{"formula": "Sr3CaMn2FeO10", "sg": "I4mm", "xc": "r²SCAN+U", "Sr 4d PDOS at EF (states/eV/Sr atom)": 0.003, "Ca 3d PDOS at EF (states/eV/Ca atom)": 0.007, "Mn 3d PDOS at EF (states/eV/Mn atom)": 0.12, "Fe 3d PDOS at EF (states/eV/Fe atom)": 0.31, "O 2p PDOS at EF (states/eV/O atom)": 0.14}
{"formula": "Zr2CoAs", "sg": "P21/m", "xc": "r²SCAN", "Zr 4d PDOS at EF (states/eV/Zr atom)": 0.68, "Co 3d PDOS at EF (states/eV/Co atom)": 0.63, "As 4s PDOS at EF (states/eV/As atom)": 0.010, "As 4p PDOS at EF (states/eV/As atom)": 0.12}
{"formula": "tetragonal ScPtGa5", "sg": "P4/mmm", "xc": "r²SCAN", "Sc 3d PDOS at EF (states/eV/Sc atom)": 0.54, "Pt 5d PDOS at EF (states/eV/Pt atom)": 0.18, "Ga 4s PDOS at EF (states/eV/Ga atom)": 0.085, "Ga 4p PDOS at EF (states/eV/Ga atom)": 0.20}
{"formula": "monoclinic U2W2C3", "sg": "C2/m", "xc": "r²SCAN", "U 6d PDOS at EF (states/eV/U atom)": 0.29, "U 5f PDOS at EF (states/eV/U atom)": 2.00, "W 5d PDOS at EF (states/eV/W atom)": 0.43, "C 2p PDOS at EF (states/eV/C atom)": 0.12}
{"formula": "monoclinic Ti3NbMn", "sg": "C2/m", "xc": "r²SCAN", "Ti 3d PDOS at EF (states/eV/Ti atom)": 0.90, "Nb 4d PDOS at EF (states/eV/Nb atom)": 0.61, "Mn 3d PDOS at EF (states/eV/Mn atom)": 0.69}
{"formula": "Zn5Ga4Al2", "sg": "C2/m", "xc": "r²SCAN", "Zn 3d PDOS at EF (states/eV/Zn atom)": 0.010, "Ga 4s PDOS at EF (states/eV/Ga atom)": 0.095, "Ga 4p PDOS at EF (states/eV/Ga atom)": 0.32, "Al 3p PDOS at EF (states/eV/Al atom)": 0.23}
{"formula": "VFe2Al5", "sg": "I4/mmm", "xc": "r²SCAN", "V 3d PDOS at EF (states/eV/V atom)": 0.89, "Fe 3d PDOS at EF (states/eV/Fe atom)": 0.56, "Al 3p PDOS at EF (states/eV/Al atom)": 0.13}
{"formula": "tetragonal Y2ScMgO", "sg": "P4/mmm", "xc": "r²SCAN", "Y 4d PDOS at EF (states/eV/Y atom)": 1.07, "Sc 3d PDOS at EF (states/eV/Sc atom)": 1.19, "O 2p PDOS at EF (states/eV/O atom)": 0.034}
{"formula": "orthorhombic Ba3Pd2In3", "sg": "Cmcm", "xc": "r²SCAN", "Ba 5d PDOS at EF (states/eV/Ba atom)": 0.60, "Pd 4d PDOS at EF (states/eV/Pd atom)": 0.21, "In 5s PDOS at EF (states/eV/In atom)": 0.047, "In 5p PDOS at EF (states/eV/In atom)": 0.86}
{"formula": "Fe2NiAl4", "sg": "I4/mmm", "xc": "r²SCAN", "Fe 3d PDOS at EF (states/eV/Fe atom)": 0.58, "Ni 3d PDOS at EF (states/eV/Ni atom)": 0.30, "Al 3p PDOS at EF (states/eV/Al atom)": 0.050}
{"formula": "LiSr2Si3", "sg": "Fddd", "xc": "r²SCAN", "Sr 4d PDOS at EF (states/eV/Sr atom)": 0.083, "Si 3p PDOS at EF (states/eV/Si atom)": 0.080}
{"formula": "tetragonal Au12Zn3In", "sg": "P4/mmm", "xc": "r²SCAN", "Au 5d PDOS at EF (states/eV/Au atom)": 0.090, "Zn 3d PDOS at EF (states/eV/Zn atom)": 0.003, "In 5s PDOS at EF (states/eV/In atom)": 0.12, "In 5p PDOS at EF (states/eV/In atom)": 0.47}
{"formula": "Sc3IrGaAl2Ge2", "sg": "Amm2", "xc": "r²SCAN", "Sc 3d PDOS at EF (states/eV/Sc atom)": 0.51, "Ir 5d PDOS at EF (states/eV/Ir atom)": 0.19, "Ga 4s PDOS at EF (states/eV/Ga atom)": 0.014, "Ga 4p PDOS at EF (states/eV/Ga atom)": 0.13, "Al 3p PDOS at EF (states/eV/Al atom)": 0.11, "Ge 4s PDOS at EF (states/eV/Ge atom)": 0.009}
{"formula": "rhombohedral Ca4Pd2PtAg", "sg": "R-3m", "xc": "r²SCAN", "Ca 3d PDOS at EF (states/eV/Ca atom)": 0.17, "Pd 4d PDOS at EF (states/eV/Pd atom)": 0.064, "Pt 5d PDOS at EF (states/eV/Pt atom)": 0.082, "Ag 4d PDOS at EF (states/eV/Ag atom)": 0.020}
{"formula": "tetragonal Mg2MoRh5B2", "sg": "P4/mbm", "xc": "r²SCAN", "Mo 4d PDOS at EF (states/eV/Mo atom)": 0.98, "Rh 4d PDOS at EF (states/eV/Rh atom)": 0.37, "B 2p PDOS at EF (states/eV/B atom)": 0.11}
{"formula": "SiBiP", "sg": "P3m1", "xc": "r²SCAN+rVV10", "Si 3p PDOS at EF (states/eV/Si atom)": 0.012, "Bi 6s PDOS at EF (states/eV/Bi atom)": 0.019, "Bi 6p PDOS at EF (states/eV/Bi atom)": 0.37, "P 3p PDOS at EF (states/eV/P atom)": 0.024}